Computed values

| formula | symmetry | case | method | result | expt. |
|---|---|---|---|---|---|
| tetragonal monostrontium ruthenate | #140 | uniaxial [110] strain of +2% | PW91 | magnetic moment 0.4 μB/atom | unstrained SrRuO3 (Pnma): saturation moment per atom 0.32 μB |
| LaNi3 | R-3m | +2% uniaxial strain along [1-100] | DFT (PBEsol) | average lateral strain -0.696 % | - |